r2SCAN+rVV10 run on PtClBr, freestanding sheet, 180°-twisted bilayer, Br-on-Br stacking (remark: doubtful) finished: work function = 5.37 eV
DFT (LDA) run on FeBr2, freestanding sheet, bilayer, parallel stacking, Br above subsurface Br finished: work function = 5.38 eV
PBE+D3(BJ) run on TiSSe, freestanding sheet, parallel-stacked bilayer, Se on top of Ti (remark: doubtful) finished: work function = 5.51 eV
r2SCAN+rVV10 run on CrSe2, sheet, two layers, turned 180°, Se over Se finished: work function = 6.06 eV
optB88-vdW run on Pt3Se4Te2, freestanding sheet (remark: doubtful) finished: work function = 5.45 eV
SCAN run on HfSTe, freestanding sheet, 2L, θ = 180°, S atop Te (remark: doubtful) finished: work function = 4.72 eV
PBE+D3(BJ) run on ordered PtS0.5Te0.5, freestanding sheet (remark: doubtful) finished: work function = 4.52 eV
DFT (LDA) run on CoI2, sheet, two layers, parallel, I over a deeper I finished: work function = 4.76 eV
rev-vdW-DF2 run on PtTe, freestanding sheet, parallel-stacked bilayer, Te on top of Te finished: work function = 4.83 eV
PBE+D3(BJ) run on TaSe2, freestanding sheet finished: work function = 5.36 eV
rev-vdW-DF2 run on B2CTe, sheet, two layers, turned 180°, B over Te (remark: doubtful) finished: work function = 3.18 eV
rev-vdW-DF2 run on C, sheet (remark: doubtful) finished: work function = 4.39 eV
DFT-PBEsol run on IrO2, freestanding sheet, bilayer, one layer rotated by 180°, O over deeper-lying O finished: work function = 6.37 eV
r2SCAN+D3(BJ) run on MoSTe, sheet, two layers, parallel, Te over a hollow (remark: doubtful) finished: work function = 5.99 eV
PBE+D3(BJ) run on InAlO3, sheet, two layers, turned 180°, O over Al (remark: doubtful) finished: work function = 7.91 eV
DFT (LDA) run on NbNI, freestanding sheet, 2L, θ = 180°, I atop N finished: work function = 3.94 eV
PBEsol+D3 run on GeSSe, sheet, two layers, turned 180°, S over Se (remark: doubtful) finished: work function = 5.66 eV
PBE+D3(BJ) run on InPN2, freestanding sheet, parallel-stacked bilayer, N on top of In (remark: doubtful) finished: work function = 4.16 eV
DFT (LDA) run on TlGaSeTe, freestanding sheet, 2L, θ = 0°, Te-over-hollow registry (remark: doubtful) finished: work function = 4.66 eV
PBE+D3(BJ) run on HfSeTe, freestanding sheet, 2L, θ = 180°, Te atop Hf (remark: doubtful) finished: work function = 4.85 eV
DFT-PBE run on SrPbPI, freestanding sheet, 2L, θ = 180°, Pb atop P (remark: doubtful) finished: work function = 6.08 eV
revPBE+D3(BJ) run on SnSeTe, freestanding sheet (remark: doubtful) finished: work function = 5.15 eV
PBE+D3(BJ) run on Zn2AsBr, sheet, two layers, parallel, Br over As (remark: doubtful) finished: work function = 4.18 eV
rev-vdW-DF2 run on Ta2SiS2, freestanding sheet finished: work function = 5.29 eV
DFT (LDA) run on NbS2, freestanding sheet finished: work function = 6.29 eV
LAK run on SnSiCS, sheet, two layers, parallel, Sn over S (remark: doubtful) finished: work function = 3.29 eV
DFT-PBEsol run on GeBi2SeTe3, freestanding sheet, bilayer, twist angle 180°, Se above subsurface Te (remark: doubtful) finished: work function = 3.87 eV
DFT (LDA) run on GeBi2Te4, sheet, two layers, parallel, Te over a deeper Te (remark: doubtful) finished: work function = 4.42 eV
DFT (LDA) run on GeBiSbS4, freestanding sheet, parallel-stacked bilayer, S on top of S (remark: doubtful) finished: work function = 6.29 eV
PBE+D3(BJ) run on TiSe2, freestanding sheet, bilayer, one layer rotated by 180°, Se over deeper-lying Se finished: work function = 5.30 eV
r2SCAN+D3(BJ) run on SnSTe, freestanding sheet (remark: doubtful) finished: work function = 5.68 eV
rev-vdW-DF2 run on CdSiSeTe2, freestanding sheet, 2L, θ = 180°, Te atop Se (remark: doubtful) finished: work function = 4.75 eV